compound, case, theory, remark, result
"amorphous WO3 with 4.1 OH per nm² (a model of tungsten's native oxide), carrying the product of O-H* + Ru(dmbd)(CO)3 → O-Ru(CO)3(dmbd·H)*", "reaction Ru(CO)3(dmbd·H)* + H2 → RuH(CO)3* + dmbd·H2, 1.46 nm² surface unit cell", r²SCAN+rVV10, not checked against measurements; a higher saddle may lie on the way; one patch of a glass that a learned potential made, activation barrier relative to the adsorbed state 1.15 eV; E_TS − E(separated reactants) 1.05 eV
bare Mo(110), "reaction CH3O3S* → CH3O2S* + O* at a full inhibitor layer of methanesulfonic acid (bound by MeSO3H → CH3SO3* + ½ H2; 5.9 per nm²), 1.54 nm² cell", rev-vdW-DF2//r²SCAN+rVV10, r2SCAN+rVV10 missed its lab check on layers' densities and losses, reaction barrier 1.11 eV
TiN(100) (clean surface), "reaction Mo(CO)6 → MoC6O6* (in which its C bonds to the surface's N), 1.16 nm² surface unit cell", rev-vdW-DF2//r²SCAN+rVV10, r2SCAN+rVV10 missed its lab check on barriers, activation barrier relative to the adsorbed state 0.63 eV; E_TS − E(separated reactants) -0.47 eV
bare Pt(111), "reaction C5H7O2* + H2 → Hacac + H* at a full inhibitor layer of acetylacetone (enol) (bound by Hacac → C5H7O2* + ½ H2; 2.4 per nm²), 1.67 nm² cell", r²SCAN+rVV10, this method missed its lab check on layers' densities and losses; the saddle may be that of another motion, activation barrier relative to the adsorbed state 0.32 eV; E_TS − E(separated reactants) 0.26 eV; maximum activation energy from any minimum along the reaction path 1.00 eV
clean C54-TiSi2(001), "reaction HfCp(OMe)3 → Hf(C5H5)(OMe)2* + OMe* (HfCp(OMe)3 = (cyclopentadienyl)trimethoxohafnium), 1.57 nm² surface unit cell", r²SCAN+rVV10, this method missed its lab check on barriers; other bonds change too; the slab has a lower form, activation barrier relative to the adsorbed state 0.48 eV; E_TS − E(separated reactants) -3.06 eV
"methylated amorphous SiO2 (a model of SiOCH), with 2.8 Si-CH3 and 1.4 OH per nm²", "reaction O-H* + NiCp2 → O-Ni(C5H5)* + CpH (NiCp2 = bis(cyclopentadienyl)nickel), 1.45 nm² cell", HSE06-D3(BJ)//r²SCAN+rVV10, r2SCAN+rVV10 missed its lab check on barriers; one patch of a glass that a learned potential made; the slab may have a lower form, activation barrier relative to the adsorbed state 0.89 eV; E_TS − E(separated reactants) 0.19 eV
a-HfO2 slab with 6.7 surface OH per nm², "reaction FC6H4NH2* → FC6H4NH2 at a full inhibitor layer of FC6H4NH2 (bound by FC6H4NH2 + OH* → C6H5NF* + H2O; 3.3 per nm²), 1.19 nm² surface unit cell", r²SCAN+rVV10, this method missed its lab check on layers' densities and losses; one patch of a glass that a learned potential made; the saddle may be that of another motion, reaction barrier 0.43 eV
"Si0.5Ge0.5(100) with OH on the Si end and H on the Ge end of each dimer, placed on alternate sides of the row", "reaction O-H* + Ru(tmm)(CO)3 → O-Ru(CO)3(tmm·H)* (Ru(tmm)(CO)3 = tricarbonyl(trimethylenemethane)ruthenium), 1.22 nm² surface unit cell", ωB97M-V//r²SCAN+rVV10, r2SCAN+rVV10 missed its lab check on barriers; a lower path may exist; one random arrangement of the alloy; the saddle covers only part of the step; the saddle may be that of another motion, activation barrier relative to the adsorbed state 1.21 eV; E_TS − E(separated reactants) 0.60 eV
clean W(110), "reaction WF6 → WF5* + F* at a full inhibitor layer of acetic acid (bound by AcOH → C2H3O2* + ½ H2; 7.4 per nm²), less one molecule per cell,, 1.48 nm² surface unit cell", optB88-vdW//r²SCAN+rVV10, "not checked against measurements; from a constrained structure, not a true saddle; the adsorbed precursor is ionized, so this holds only at about one per cell; the inhibitors move aside, over an unknown barrier", activation barrier relative to the adsorbed state 2.33 eV
OH/4H-SiC(0001) (one OH on every first-layer Si), "reaction Mo(PhEt)2 → Mo(PhEt)* + PhEt (Mo(PhEt)2 = bis(ethylbenzene)molybdenum), 0.98 nm² surface unit cell", rev-vdW-DF2//r²SCAN+rVV10, r2SCAN+rVV10 missed its lab check on barriers; a lower path may exist; an electron probably moves on adsorption; crowded by its periodic images; on the hexagonally stacked one of this polytype's two terraces; the path was followed in a higher electronic state; the saddle covers only part of the step; the saddle may be that of another motion, activation barrier relative to the adsorbed state 2.35 eV
hydrogen-terminated silicon (110) surface with one H atom on each topmost Si, "reaction Mo(CO)6 → Mo(CO)5* + CO, 1.25 nm² surface unit cell", rev-vdW-DF2//r²SCAN+rVV10, r2SCAN+rVV10 missed its lab check on barriers, activation barrier relative to the adsorbed state 1.50 eV; E_TS − E(separated reactants) 1.20 eV
wurtzite CoO(0001) with 5.7 bridging OH per nm² (a model of cobalt's native oxide), "reaction Mo(cht)(CO)3 → C10H7MoO3* + H* (by C-H scission, and then H2O leaves to the gas, taking the surface's OH with it; Mo(cht)(CO)3 = tricarbonyl(cycloheptatriene)molybdenum), 1.40 nm² cell", optB88-vdW//r²SCAN+rVV10, r2SCAN+rVV10 missed its lab check on barriers; a lower path may exist; includes a rearrangement of the surface; the adsorbed molecule has a nearly broken bond; this method nearly closes the oxide's gap, activation barrier relative to the adsorbed state 1.61 eV
"Cu2O(100) terminated by 5.6 bridging OH per nm² (native Cu oxide model) with the chemisorbed product of MoO2Br2 at O-H*, namely O-MoO2Br*, after HBr is eliminated", "reaction MoO2Br* + H2 → MoHO2* + HBr, 1.43 nm² surface unit cell", rev-vdW-DF2//r²SCAN+rVV10, not checked against measurements, "activation barrier relative to the adsorbed state 1.46 eV; E_TS − E(separated reactants) 1.36 eV; E(adsorbed products) − E(separated reactants) 1.10 eV; reaction energy to the fully separated products, referenced to the separated reactants 1.39 eV; product desorption energy 0.29 eV"
clean Ru(10-10), "reaction MoF6 → MoF5* + F*, 0.92 nm² surface unit cell", optB88-vdW//r²SCAN+rVV10, r2SCAN+rVV10 missed its lab check on barriers; its electronic state is in doubt; r2SCAN+rVV10's magnetism here may be an artefact, activation barrier relative to the adsorbed state 0.17 eV; E_TS − E(separated reactants) -2.65 eV
amorphous MoO3 with 4.1 OH/nm² (model of the native oxide on Mo), "reaction C4H10O3P* + H2 → BuPO3H2 + H* at a full inhibitor layer of butylphosphonic acid (bound by BuPO3H2 + OH* → PC4H10O3* + H2O; 3.4 per nm²), 1.46 nm² surface unit cell", HSE06-D3(BJ)//r²SCAN+rVV10, "r2SCAN+rVV10 missed its lab check on layers' densities and losses; from a constrained structure, not a true saddle; one patch of a glass that a learned potential made; the reference surface relaxed to a lower form", activation barrier relative to the adsorbed state 1.24 eV; E_TS − E(separated reactants) 1.16 eV
"ZnO(0001) (wurtzite, hydroxylated, bridging OH 5.6/nm²)", "reaction O-H* + MoF6 → O-MoF5* + HF (with that O pulled off the surface in the product's settled form), 1.08 nm² surface unit cell", r²SCAN+rVV10, this method missed its lab check on barriers; includes a rearrangement of the surface; the polar slab has an unscreened field; the saddle may be that of another motion, activation barrier relative to the adsorbed state 1.05 eV
clean Cu(111), "reaction Mn(EtCp)2 → C14H17Mn* + H* (by C-H scission; Mn(EtCp)2 = bis(ethylcyclopentadienyl)manganese), 0.88 nm² surface unit cell", optB88-vdW//r²SCAN+rVV10, "r2SCAN+rVV10 missed its lab check on barriers; crowded by its periodic images; includes a change of spin, on which the methods differ by about 1 eV", activation barrier relative to the adsorbed state 0.86 eV
"bare cubic TaN(100), distorted", "reaction HfCp(NMe2)3 → Hf(C5H5)(NMe2)2* + NMe2* (HfCp(NMe2)3 = (cyclopentadienyl)tris(dimethylamido)hafnium), 1.54 nm² cell", rev-vdW-DF2//r²SCAN+rVV10, r2SCAN+rVV10 missed its lab check on barriers; a structure isn't fully relaxed; includes a rearrangement of the surface; its electronic state is in doubt; the ideal slab's distortion is peculiar to this cell, activation barrier relative to the adsorbed state 0.56 eV
F-terminated amorphous Al2O3 (7.2 F nm⁻²), "reaction RuCp2 → Ru(C5H5)* + C5H5* (RuCp2 = bis(cyclopentadienyl)ruthenium), 1.11 nm² surface unit cell", rev-vdW-DF2//r²SCAN+rVV10, r2SCAN+rVV10 missed its lab check on barriers; a lower path may exist; a structure isn't fully relaxed; one patch of a glass that a learned potential made; the slab has a lower form, activation barrier relative to the adsorbed state 3.30 eV; E_TS − E(separated reactants) 2.40 eV
a-Si3N4 with an areal density of 4.3 per nm² for NH2 and 4.3 per nm² for NH, "reaction N-H* + Mn(EtCp)2 → N-Mn(EtCp)* + EtCpH (Mn(EtCp)2 = bis(ethylcyclopentadienyl)manganese), 1.16 nm² surface unit cell", r²SCAN+rVV10, "this method missed its lab check on barriers; crowded by its periodic images; includes a change of spin, on which the methods differ by about 1 eV; its edge-sharing tetrahedra may be unusually reactive; one patch of a glass that a learned potential made; the slab has a lower form", activation barrier relative to the adsorbed state 0.90 eV